{"formula": "P_Co in CoAl(110) (Al/Co-terminated, site depth 4.1 Å)", "xc": "RPBE on rescaled rev-vdW-DF2 geometries", "remark": "the same calculation in rev-vdW-DF2 missed its lab check on pure metals", "substitution energy (P taken from gaseous PH3 minus 3/2 H2, Co returned to ferromagnetic solid Co) [eV]": 2.45}
{"formula": "Si–C bond cleavage in the SiC or SiCO cluster model Si(OH)3-CH(SiH3)2 by HF2⁻ in aqueous solution", "case": "microsolvated by 3 extra waters, 1 mol/L etchant, associative route", "xc": "PBE0-D3(BJ)/SMD//B3LYP-D4", "remark": "this method missed its lab check", "Gibbs energy barrier at 25 °C (largest rise from the reactants or any minimum reached first) [kJ/mol]": 117.0, "log10 of the Eyring rate per bond in s⁻¹ (25 °C, 1 mol/L of etchant)": -7.7}
{"formula": "Ir", "sg": "Fm-3m", "case": "Os on Ir's site at the coherent twin boundary on (111)", "xc": "PBEsol on r2SCAN geometries", "remark": "not checked against measurements", "segregation energy (on the site nearest the fault plane, negative if bound) [eV]": -0.034}
{"formula": "gas-phase dissociative ionization e⁻ + TaO(OMe) → TaO⁺ + OCH3 + 2 e⁻", "xc": "CCSD(T)//ωB97X-D3(BJ)", "remark": "not checked against measurements", "thermochemical threshold energy at 0 K [eV]": 12.65}
{"formula": "one added water molecule (whole or as two hydroxyls) in amorphous In-Ga oxide (In:Ga = 2:1)", "case": "at a site beside a void where it rests at charge 0 as two hydroxyls, with O bonded to Ga at 2.00 Å, In at 2.18 Å, In at 2.24 Å, and O bonded to In at 2.27 Å, In at 2.27 Å, In at 2.39 Å", "xc": "HISS", "remark": "a learned potential made the glass; not checked against measurements, and a related check on crystals missed; one site in one model", "energy as two hydroxyls less that as the whole molecule [eV]": -1.39}
{"formula": "Au(CH4N2S)(H2O)+ + CH4N2S = Au(CH4N2S)2+ + H2O (aqueous)", "case": "ligand, in any protonation state: thiourea", "xc": "ωB97M-V/SMD//B3LYP-D4 with 12 explicit outer waters plus a DLPNO-CCSD(T) correction found without them", "remark": "the same calculation in ωB97M-V/SMD missed its lab check; the method's mean absolute error on like measurements is 2.3 log units; a structure keeps a stray imaginary mode", "log10 of the binding constant at 25 °C": 11.2}
{"formula": "rutile germanium oxide", "sg": "No. 136", "case": "Ti-for-Ge substitution, total spin moment of 0 μB in the 0 charge state and 1 μB in the -1 charge state", "xc": "HISS + one-dimensional multiphonon theory with HSE06 coupling", "remark": "such values missed their lab check badly, and real capture can be far faster", "direct multiphonon capture cross-section at 300 K (electron capture at charge 0) [cm²]": 1.6e-16}
{"formula": "shorted parallel-plate capacitor made of (0001)-oriented WZ AlN and (111)-oriented, vanadium-terminated VN electrodes", "case": "8 cation monolayers, single-domain state, abrupt contacts to rs-VN strained onto the film", "xc": "LDA on r2SCAN+rVV10 geometries", "remark": "the same calculation in r2SCAN+rVV10 missed its lab check; the electrode is strained by up to 5.6%; an electrode reconstructed; includes any change in the interface's bonding", "change in the electron barrier on polarization switching (pointing away from the electrode minus toward it) [eV]": -1.20}
{"formula": "amorphous HfO2 with 6.7 OH/nm²", "case": "reaction Ru(tmm)(CO)3 → Ru(tmm)(CO)2* + CO (Ru(tmm)(CO)3 = tricarbonyl(trimethylenemethane)ruthenium) at a full inhibitor layer of acetylacetone (enol) (bound by Hacac + OH* → C5H7O2* + H2O; 3.3 per nm²), 1.19 nm² periodic slab, gas held at 10 Pa", "xc": "transition-state theory on ωB97M-V//r2SCAN+rVV10", "remark": "not checked against measurements; from a constrained structure, not a true saddle; one patch of a glass that a learned potential made; with estimated vibrations", "log10 of the rate constant of the reaction from the adsorbed state in s⁻¹ (250 °C)": -27.4}
{"formula": "reaction Ru(EtCp)(dmpd)* → Ru(cyclo[C(CHCH3)CHCHCHCH])(dmpd)* + H* on Ru(0001) precovered with 0.6 dmpd per nm²", "case": "1.59 nm² cell, dmpd: 2,4-dimethylpentadienyl", "xc": "harmonic transition-state theory on optB88-vdW//rev-vdW-DF2", "remark": "the same calculation in rev-vdW-DF2 missed its lab check on clean surfaces' barriers; any barrier to entering the layer is left out; may be too fast, as any rise to the separated fragments isn't counted", "log10 of the reaction probability per collision from the gas (300 °C, if the layer doesn't block it)": 0.0}
{"formula": "Ga-Zn-O in the amorphous phase (Ga:Zn at. ratio 5:1)", "case": "Ga atom (neighbours O at 1.90, 1.91, 1.93, 1.95 and 1.96 Å; nearest metal Ga at 2.89 Å; 4.76 Å from the defect) at an O vacancy holding one H (charge 0; as H on metal; the missing O was bonded to 2 Ga and 1 Zn; nearest metals Ga at 1.9 Å, Ga at 2.0 Å, Zn at 2.3 Å, Ga at 3.2 Å and Ga at 3.3 Å)", "xc": "HSE06 on r2SCAN geometries", "remark": "not checked against measurements; a learned potential made the glass; it may ionize in a larger cell; this method's Ga and In couplings were 30 to 70% too small in two measured radicals; the isotropic part lacks core polarization; this form is never the stable one in HSE06", "isotropic ⁶⁹Ga hyperfine coupling [MHz]": 44.5, "principal ⁶⁹Ga hyperfine value (smallest in size) [MHz]": 43.6, "principal ⁶⁹Ga hyperfine value (middle in size) [MHz]": 43.9, "principal ⁶⁹Ga hyperfine value (largest in size) [MHz]": 46.0}
{"formula": "PtSi (platinum silicide)", "sg": "No. 62", "case": "freestanding [001]-oriented nanowire, 0.44 nm in diameter,, 6 atoms/cell, cell formula Pt3Si3", "xc": "PBEsol on rescaled r2SCAN geometries", "remark": "partly reconstructed from the ideal cut", "computed band gap [eV]": 0.48, "experiment": "undoped PtSi (B31, Pnma): band gap 0 eV (a metal, no gap)"}
{"formula": "Si (silicon)", "case": "substitutional Re, total spin moment of 1 μB in the 0 charge state and 0 μB in the -1 charge state", "xc": "HSE06 hybrid DFT", "mass-weighted displacement ΔQ between the charge states (0/-1) [amu^½ Å]": 0.59, "largest displacement of an atom between the charge states (0/-1) [Å]": 0.04}
{"formula": "4H-silicon carbide", "case": "Nb-for-C substitution, 4H, C(k) site, charge state +2, 1 unpaired electron, off-center Nb, free-carrier scattering neglected, defect concentration 1×10²⁰ cm⁻³, directionally averaged", "xc": "r2SCAN + T-matrix and Boltzmann transport", "remark": "this method missed its lab check on dopants that give free carriers; the defect's scattering is probably a little low; leaves out scattering by the defect's spin or reorientation", "lattice thermal conductivity at 200 K [W/(m K)]": 219, "lattice thermal conductivity at 400 K [W/(m K)]": 101, "lattice thermal conductivity at 600 K [W/(m K)]": 71.4}
{"formula": "conversion of H2O* + O* to 2 OH* on the Si-terminated Mo5Si3(110) slab", "xc": "rev-vdW-DF2", "remark": "not checked against measurements", "reaction energy (each species adsorbed separately) [eV]": -0.36}
{"formula": "the gas-phase dissociation WF(NH2) → W(NH2) + F", "xc": "CCSD(T)//ωB97X-D3(BJ)", "remark": "not checked against measurements; a ground state's spin is unsure", "bond dissociation energy at 0 K [eV]": 5.98}
{"formula": "oxidative attack of HO2⁻ on the Si–Si bond of the Si(OH)3–SiH2OH cluster model of Si in water", "case": "1 M etchant, +3 explicit H2O, multi-step oxidation", "xc": "ωB97M-V/C-PCM//B3LYP-D4", "remark": "this method missed its lab check; rough, as its top isn't a saddle", "Gibbs energy barrier at 25 °C (largest rise from the reactants or any minimum reached first) [kJ/mol]": 30.4, "log10 of the Eyring rate per bond in s⁻¹ (25 °C, 1 mol/L of etchant)": 7.5}
{"formula": "fluorine–zirconium neutral-atom pair in isolation", "case": "interaction energy as a fraction of the bare internuclear repulsion, lowest state identified", "xc": "scalar-relativistic r2SCAN", "remark": "not checked against measurements", "screening function (0.45 Å apart)": 0.0865, "screening function (0.5 Å apart)": 0.0718, "screening function (0.6 Å apart)": 0.0491, "screening function (0.7 Å apart)": 0.0324}
{"formula": "normal-density amorphous SiO2 generated by bond switching", "case": "one CO molecule", "xc": "r2SCAN on r2SCAN+rVV10 geometries", "remark": "not checked against measurements; the glass is a bond-switching model", "solution energy at the lowest site (from the free gas, negative if bound, median over 5 cells) [eV]": -0.08}
{"formula": "amorphous phase of Zr2Al2O7", "case": "reaction Zr-O + H2O → Zr-OH + H-O of one molecule with one Zr-O bond, at one 1.97 Å bond picked for a low product, with the attacked Zr bonded to 6 O, and the leaving O to 3 Zr at angles of 104° and 146° to the bond, in the product", "xc": "r2SCAN+rVV10", "remark": "a learned potential made the glass; other bonds change too; the molecule splits at another bond first; the attacked bond doesn't fully break", "Bader charge of the attacked Zr [e]": 2.65, "Bader charge of the leaving O [e]": -1.35, "Bader charge of the molecule's O [e]": -1.39, "Bader charge of the transferred H [e]": 0.64}
{"formula": "columnar-ordered Sc-substituted wurtzite GaN (Sc on 25% of cation sites, filled columns parallel to the c axis)", "case": "no external stress, supercell composition Ga36Sc12N48", "xc": "DFT-LDA", "lattice constant a [Å]": 3.239, "lattice constant c [Å]": 5.148}
{"formula": "aqueous [Fe(CH3N5)2(OH)2(H2O)2]⁺", "case": "distorted octahedral, sextet, ligand bound by 2 ring N, protonated at ring N ×2; ligand, in any protonation state: 5-aminotetrazolate", "xc": "ωB97M-V/SMD//B3LYP-D4 with no outer waters", "intrinsic atomic orbital charge on Fe [e]": 1.85, "mean intrinsic atomic orbital charge per 5-aminotetrazolate ligand [e]": 0.12, "mean intrinsic atomic orbital charge per hydroxide ligand [e]": -0.61, "mean intrinsic atomic orbital charge per water ligand [e]": 0.07, "intrinsic atomic orbital charge on the most positive H [e]": 0.435, "spin population on Fe": 4.27}
{"formula": "InGaZnO4 (amorphous)", "case": "O atom (bonded to 1 In, 1 Ga and 2 Zn; 3.04 Å from the defect) at an O vacancy (charge 0; the missing O was bonded to 1 In and 3 Zn; nearest metals Zn at 1.7 Å, Zn at 1.9 Å, In at 2.0 Å, Zn at 2.5 Å and Ga at 3.5 Å)", "xc": "HSE06 on r2SCAN geometries", "remark": "such values missed their lab check; a learned potential made the glass; it may ionize in a larger cell", "quadrupole coupling C_Q of ¹⁷O [MHz]": -2.72}
{"formula": "cubic indium sesquioxide", "case": "Cl-for-O substitution, defect charge of +1", "xc": "r2SCAN meta-GGA", "displacement of Cl from the lattice site [Å]": 0.32}